1. Sr4BiP2 (space group I-42d): DFT-PBEsol elastic constant C33 87.51 GPa, elastic constant C44 12.85 GPa, Poisson's ratio (Hill average) 0.319